[r2SCAN meta-GGA] ZrSnGe2 [C2/m]: ΔHf = -0.40 eV/atom